Computed values

## Ba3ScO (space group Pm-3m)
DFT (LDA) results
near-Fermi-level density of states (DOS, window half-width ≈ 0.2 eV): 1.655 states/eV per atom

## Hf2S2SeTe (space group Cm)
rev-vdW-DF2 results
near-Fermi-level density of states (DOS, window half-width ≈ 0.2 eV): 0.100 states/eV per atom